Calculated properties

Within LAK, SnHfO4 [P21/m] (P21/m site ordering, fraction of unlike pairs = 60%) (remark: doubtful: it includes the strain energy of another functional's geometry) is found to have an E − E(P21/m order, 40% unlike pairs) of 2.188 meV per atom.